First-principles data

V_O near the SiO2/Si0.75Ge0.25(001) interface, Si0.75Ge0.25 strained to Si, 2.0 Å into the amorphous SiO2 from interface 1, total charge 0, reaction: Si-Si + NH3 → Si-NH2 + H-Si
functional: r2SCAN+rVV10
remark: one path at one site in one model; an end point may not be fully relaxed; may include a change elsewhere in the stack; more than one step, with one saddle converged; not checked against measurements
ETS − E(site⁰) − E(NH3, gas): 0.61 eV